Simulation summary

| formula | space group | case | functional | result |
|---|---|---|---|---|
| C | Fd-3m | O on C's site next to Sn on C's site, charge +1, spin 1/2, about Cs symmetry, nucleus: C with 4 C at 1.53 to 1.55 Å, 2.32 Å from the atom with the most spin, mean of 2 alike | HSE06 | ¹³C Fermi contact term a 39.4 MHz; ¹³C anisotropic hyperfine parameter b (A∥ = a + 2b) 5.47 MHz; ∫(ρ↑ − ρ↓) dV over the atom's Voronoi cell 0.043 electrons; local s-channel spin population (PAW-sphere projection) 0.006 electrons; p-orbital spin population in the atom's PAW sphere 0.026 electrons |
| 4H-SiC | - | nearest-neighbor Ga<sub>Si</sub>–B<sub>C</sub> pair, 4H polytype, charge -1, spin 1/2, on the hexagonal site of Si and the quasi-cubic site of C, about Cs symmetry, nucleus: C with 4 Si at 1.88 to 1.90 Å, 2.99 Å from the atom with the most spin | DD-PBE0 on HSE06 geometries | ¹³C Fermi contact term a 12.3 MHz; ¹³C anisotropic hyperfine parameter b (A∥ = a + 2b) 3.64 MHz; ∫(ρ↑ − ρ↓) dV over the atom's Voronoi cell 0.035 electrons |